Computed values

Co3SnGe2 (P-62m)
functional: r2SCAN
net spin moment: 0.0 μB/atom